r²SCAN+rVV10 gives tetragonal Cs$_{5}$I$_{4}$Br (I4/m, tetragonal) a total magnetic moment per atom of 0.0 μ_B/atom.
r2SCAN gives cubic intermetallic MgZrNi$_{4}$ (F-43m, cubic) a total magnetic moment per atom of 0.0 μ_B/atom.
r²SCAN+rVV10 predicts that trigonal aluminum zirconium telluride (AlZrTe) (P-3m1, trigonal) has a total magnetic moment per atom of 0.0 μ_B/atom.
r²SCANh predicts that rhombohedral yttrium oxyfluoride has a total magnetic moment per atom of 0.0 μ_B/atom.